[RPBE on r²SCAN geometries] monolayer of MoS2, then modified (S replaced by 2 O: 5.7 per nm²), recoil ejection of SO2 from the surface, kick along the outward normal to the group SO2 as a whole, which has 2 S-O bonds to the surface and whose S lies 0.71 Å below the highest atom, 1.40 nm² cell at 0 K (remark: not checked against measurements): energy to remove a neutral SO₂ fragment to infinity without any relaxation = 2.72 eV